DFT results

Q: What does SevenNet-l3i5 (machine-learned potential) give for the (110) facet of Ba2MgSeO6 (Fm-3m) (film thickness 11.2 Å)?
A: The surface energy σ is 0.97 J/m2.

Q: What does r2SCAN meta-GGA give for Ta3GeSi5 (C2)?
A: The min. internuclear distance is 2.532 Å.

Q: What does vdW-DF3-opt1 give for Cu2SiSe3 (Imm2) (remark: doubtful: it includes the strain energy of another functional's geometry)?
A: The heat of formation is -0.25 eV/atom.

Q: What does r2SCAN meta-GGA give for the (010) facet of MnFe2Co3 (Cmmm) (film thickness 8.0 Å)?
A: The density of states within about 0.2 eV of the Fermi energy is 0.615 states/eV per atom, the spin polarisation of the electronic states near the Fermi level is -45.60 % and the largest local magnetic moment (spin contribution) is 3.605 Bohr magnetons.

Q: What does DFT (PBEsol) give for the (11-20) facet of IrCo3Ni2 (P3m1) (film thickness 7.7 Å)?
A: The mean nearest-neighbor separation is 2.384 Å, the distance between the top and bottom atomic planes of the slab is 6.567 Å and the min. internuclear distance is 2.332 Å.

Q: What does DFT (PBEsol) give for a v_{Br}^× center in BaH2O7Br2 (C2/c) (calculated in a cell of 24 atoms)?
A: The cell spin magnetic moment is 1 Bohr magnetons and the largest local magnetic moment (spin contribution) is 0.303 Bohr magnetons.

Q: What does r2SCAN meta-GGA give for the (10-10) facet of RbAgF2 (R-3m) (film thickness 4.7 Å)?
A: The electron affinity is 2.25 eV.

Q: What does optB88-vdW give for the (010) facet of Ti2CrCN2 (Immm) (film thickness 8.3 Å)?
A: The computed band-gap energy is 0.00 eV.

Q: What does r2SCAN+D3(BJ) give for a neutral As vacancy (next to 4 In) in In3Ga5P5As3 (Pmm2) (32-atom cell, from the pure elements) (remark: doubtful)?
A: The defect formation energy is 2.38 eV.

Task: estimate the BEEF-vdW result for an O_{C} center (next to 2 Hf and 4 Zr) in HfZr6C2N5 (Imm2) (1/4 substitution).
Answer: density of states within about 0.4 eV of the Fermi energy 0.297 states/eV per atom

Task: estimate the DFT-LDA result for a N_{Se} center (3-fold site) in Mo3Se4 (R-3) (1/16 substitution).
Answer: computed max. energy gap near EF 0.678 eV and computed HOMO-LUMO gap 0.000 eV
As measured, undoped Mo3Se4 (Chevrel phase, R-3) has a band gap of 0 eV (a metal, no gap).

Q: What does MACE-MPA-0 (machine-learned potential) give for a Ga_{i}^× center in YPdGa2Al4 (P4/mmm) (32-atom cell, chemical potentials of the pure elements)?
A: The defect formation energy is 1.29 eV.

Task: estimate the r2SCAN meta-GGA result for a film, in (10-11) orientation, of Y2C (about 9 Å thick, with scandium in place of the outermost yttrium).
Answer: work function φ 2.89 eV

Task: estimate the r2SCAN+D3(BJ) result for an atomically thin sheet of Hf2ZrTi2S10 (C2/m) (thickness of 2 layers).
Answer: mean nearest-neighbor separation 2.468 Å, separation of the outermost nuclei along the surface normal 8.761 Å and average spacing between adjacent layers 5.814 Å

Task: estimate the HSE06 hybrid DFT result for the (100) facet of SnZn2Sb2 (I4cm) (film thickness 12.5 Å).
Answer: computed band-gap energy 0.00 eV

Task: estimate the DFT (PBEsol) result for the (001) facet of TlMnCl3 (Pnma) (film thickness 21.7 Å).
Answer: net magnetic moment μ 1.00 μB/atom

Task: estimate the r2SCAN+rVV10 result for an Al_{Sn} center (4-fold site) in SnS (Amm2) (16.7% Al substitution) (remark: doubtful: the cells may differ in a second way, such as a distortion that only some of them made, so their differences needn't come from the stated change).
Answer: average distance from the dopant site to its 4 nearest neighbors 2.260 Å and atomic volume change ΔΩ/Ω0 -1.984 %

Task: estimate the HSE06 hybrid DFT result for the (11-20) facet of WCo (R-3m) (film thickness 5.4 Å).
Answer: computed band-gap energy 0.00 eV

Q: What does HSE06 hybrid DFT give for a Pb_{i}^× center in Cs2PbF6 (P-3m1) (27-atom cell, chemical potentials of the pure elements) (remark: doubtful: it includes the strain energy of another functional's geometry)?
A: The defect formation energy is -0.64 eV.

Q: What does DD-r2SCANH give for Sn3PtS7Se (Cm)?
A: The computed max. energy gap near EF is 1.844 eV and the computed HOMO-LUMO gap is 1.844 eV.

Q: What does r2SCAN meta-GGA give for the (11-20) surface of Cs2NaMnH6 (P-3m1) (6.2 Å film)?
A: The net magnetic moment μ is 0.20 μB/atom.

Task: estimate the PET-MAD-S 1.6 (machine-learned potential) result for Li2ZnCdAs2 (P-4m2).
Answer: bulk modulus B 55 GPa

Q: What does HSE06 hybrid DFT give for the (001) facet of Mg2CuAs2O8 (P-1) (film thickness 18.6 Å)?
A: The largest local magnetic moment (spin contribution) is 0.769 Bohr magnetons.

Task: estimate the PBEsol+SOC result for a Co_{Zn} center in spinel ZnGa2O4 (1/4 substitution).
Answer: cell spin magnetic moment 2.998 Bohr magnetons, largest local magnetic moment (spin contribution) 2.523 Bohr magnetons and highest atom-resolved orbital moment mL in absolute value 0.176 Bohr magnetons

Q: What does r2SCAN-L give for P substituting for C (next to 1 Cr and 5 Mo) in Mo5CrC6 (Imm2) (1 in 12) (remark: doubtful: it includes the strain energy of another functional's geometry)?
A: The substitution energy is 0.68 eV.

Q: What does r2SCAN meta-GGA give for the (010) facet of KCN (Cc) (film thickness 6.5 Å) (remark: doubtful: it includes the strain energy of another functional's geometry)?
A: The surface energy σ is 0.22 J/m2.

Task: estimate the optB88-vdW result for the (10-11) facet of AlB2 (P6/mmm) (film thickness 14.2 Å) (remark: doubtful: it includes the strain energy of another functional's geometry).
Answer: surface energy σ 1.60 J/m2

Task: estimate the DFT (PBEsol) result for InGa3N3As (Cm) (remark: without LO-TO splitting).
Answer: highest optical phonon frequency at Γ 546 cm-1

Task: estimate the vdW-DF2 result for CuFeCoSnGe (Pmma) (remark: doubtful: the cell and its end members may not have kept one structure).
Answer: energy of mixing ΔE_mix (reference states: CuFeCoGe2 and CuFeCoSn2, both in space group Pmma) 7.215 meV/atom

Task: estimate the DFT-LDA result for HNiOCl (P63mc).
Answer: largest local magnetic moment (spin contribution) 1.494 Bohr magnetons

Task: estimate the AM05 result for the (100) surface of beta-RbCrCl3 (C2/m) (6.0 Å film) (remark: not the ground state).
Answer: net magnetic moment μ 0.80 μB/atom

Q: What does r2SCAN meta-GGA give for a v_{Rh}^× center in RhAg2In (P4/mmm) (32-atom cell, chemical potentials of the pure elements)?
A: The defect formation energy is 0.87 eV.